First-principles data

compound & space group & system & method & remark & result \\
\hline
monoclinic HfO2 & P21/c & Ba on Hf's site next to W on Hf's site, charge +1, spin 1/2, about C1 symmetry, nucleus: O with 3 Hf at 2.05 to 2.12 Å, 2.65 Å from the atom with the most spin & PBEsol on HSE06 geometries & a lower, rearranged state exists & ¹⁷O isotropic hyperfine coupling constant -5.23 MHz; electron–nuclear dipolar coupling constant T for ¹⁷O (A∥ = A_iso + 2T) -5.69 MHz; oxygen-17 quadrupole coupling constant (QCC) -0.49 MHz; ∫(ρ↑ − ρ↓) dV over the atom's Voronoi cell 0.035 electrons \\
sapphire (alumina) & - & Sc_{Al} center, charge +1, spin 1/2, about C1 symmetry, nucleus: O with 4 Al at 1.89 to 2.07 Å, 2.39 Å from the atom with the most spin & HSE06 hybrid DFT & - & ¹⁷O isotropic hyperfine coupling constant -32.9 MHz; electron–nuclear dipolar coupling constant T for ¹⁷O (A∥ = A_iso + 2T) -44.9 MHz; oxygen-17 quadrupole coupling constant (QCC) -2.95 MHz; η_EFG 0.44; ∫(ρ↑ − ρ↓) dV over the atom's Voronoi cell 0.266 electrons; atomic s spin population ρ_s (PAW sphere) 0.006 electrons \\
bixbyite yttrium oxide & - & Ge_{Y}-Ca_{Y} pair, charge +2, spin 1, on the Y site with 6 O at a mean 2.28 Å and the Y site with 6 O at a mean 2.28 Å, about C1 symmetry, nucleus: O with 1 Ge at 1.78 Å, 2 Y at 2.46 to 2.64 Å and 1 Ca at 2.68 Å, 3.08 Å from the atom with the most spin & PBEsol on HSE06 geometries & - & ¹⁷O isotropic hyperfine coupling constant -2.40 MHz; electron–nuclear dipolar coupling constant T for ¹⁷O (A∥ = A_iso + 2T) -6.63 MHz; oxygen-17 quadrupole coupling constant (QCC) -5.48 MHz; ∫(ρ↑ − ρ↓) dV over the atom's Voronoi cell 0.110 electrons \\
ordered Hf₀.₅Zr₀.₅O₂ & Pc & Ti_{Hf}-La_{Hf} pair, polar orthorhombic phase, Hf and Zr in alternate (001) planes, charge 0, spin 1/2, about C1 symmetry, nucleus: O with 1 Hf at 2.13 Å, 1 Ti at 2.16 Å, 1 O at 2.23 Å and 1 Zr at 2.26 Å, with the most spin & r2SCAN on HSE06 geometries & a lower, rearranged state exists; in a test radical the isotropic part was over 25% off the all-electron value & ¹⁷O isotropic hyperfine coupling constant -90.9 MHz; electron–nuclear dipolar coupling constant T for ¹⁷O (A∥ = A_iso + 2T) -90.6 MHz \\
monoclinic zirconia & - & Si_{Zr}-Si_{Zr} pair, charge -1, spin 1/2, about C1 symmetry, nucleus: O with 1 Si at 1.81 Å and 3 Zr at 2.19 to 2.29 Å, 2.21 Å from the atom with the most spin & DD-PBE0 on HSE06 geometries & this charge is never the stable one & ¹⁷O isotropic hyperfine coupling constant -4.00 MHz; electron–nuclear dipolar coupling constant T for ¹⁷O (A∥ = A_iso + 2T) -2.79 MHz; oxygen-17 quadrupole coupling constant (QCC) -2.64 MHz; ∫(ρ↑ − ρ↓) dV over the atom's Voronoi cell 0.060 electrons \\
rutile GeO2 & P42/mnm & Cd on Ge's site, charge 0, spin 1, about D2h symmetry, nucleus: O with 3 Ge at 1.88 to 1.89 Å, 4.36 Å from the atom with the most spin, mean of 2 alike & DD-PBE0 on HSE06 geometries & - & ¹⁷O isotropic hyperfine coupling constant -3.98 MHz; electron–nuclear dipolar coupling constant T for ¹⁷O (A∥ = A_iso + 2T) -3.65 MHz; oxygen-17 quadrupole coupling constant (QCC) 8.13 MHz; ∫(ρ↑ − ρ↓) dV over the atom's Voronoi cell 0.039 electrons \\
α-quartz silica & - & Sn_{Si}-Mg_{Si} pair, charge -1, spin 1/2, about C1 symmetry, nucleus: O with 1 Si at 1.60 Å and 1 Mg at 1.91 Å, 2.31 Å from the atom with the most spin & PBEsol on HSE06 geometries & HSE06, which gave the structure, may spread the hole too far & ¹⁷O isotropic hyperfine coupling constant -46.5 MHz; electron–nuclear dipolar coupling constant T for ¹⁷O (A∥ = A_iso + 2T) -56.5 MHz; oxygen-17 quadrupole coupling constant (QCC) -5.01 MHz; ∫(ρ↑ − ρ↓) dV over the atom's Voronoi cell 0.365 electrons \\
MgO (magnesium oxide) & - & S_{O} center, charge +1, spin 1/2, about D2h symmetry, nucleus: O with 6 Mg at 2.10 to 2.14 Å, 3.0 Å from the atom with the most spin, mean of 8 alike & HSE06 hybrid DFT & - & ¹⁷O isotropic hyperfine coupling constant -1.60 MHz; electron–nuclear dipolar coupling constant T for ¹⁷O (A∥ = A_iso + 2T) -3.40 MHz; oxygen-17 quadrupole coupling constant (QCC) -0.56 MHz; η_EFG 0.54; ∫(ρ↑ − ρ↓) dV over the atom's Voronoi cell 0.018 electrons; p-projected spin magnetization within the atom's PAW sphere 0.017 electrons \\
ZnO (zinc oxide) & - & Mg_{Zn}-Cu_{Zn} pair, charge +1, spin 1, about C1 symmetry, nucleus: O with 1 Cu at 1.89 Å, 1 Mg at 1.97 Å and 2 Zn at 2.03 to 2.04 Å, 1.89 Å from the atom with the most spin & DD-PBE0 on HSE06 geometries & - & ¹⁷O isotropic hyperfine coupling constant -11.1 MHz; electron–nuclear dipolar coupling constant T for ¹⁷O (A∥ = A_iso + 2T) -9.84 MHz; ∫(ρ↑ − ρ↓) dV over the atom's Voronoi cell 0.160 electrons \\
beta-Ga2O3 & C2/m & Li on Ga's site next to Zr on Ga's site, charge 0, spin 1/2, on the Ga site with 4 O at a mean 1.84 Å and the Ga site with 6 O at a mean 2.00 Å, about C1 symmetry, nucleus: O with 3 Ga at 1.85 to 2.00 Å, 2.49 Å from the atom with the most spin & PBEsol on HSE06 geometries & - & ¹⁷O isotropic hyperfine coupling constant -25.6 MHz; electron–nuclear dipolar coupling constant T for ¹⁷O (A∥ = A_iso + 2T) -31.9 MHz; oxygen-17 quadrupole coupling constant (QCC) 2.23 MHz; ∫(ρ↑ − ρ↓) dV over the atom's Voronoi cell 0.198 electrons \\